DFT results

Calculations on monoclinic AlCl3 (aluminum trichloride) (space group C2/m, No. 12) (uniaxially strained by -1% along [010]) with PET-OMAD-S+D3(BJ) (machine-learned potential) yield an energy relative to the unstrained cell of 0.498 meV/atom and a uniaxial stress, positive in tension of -0.749 GPa.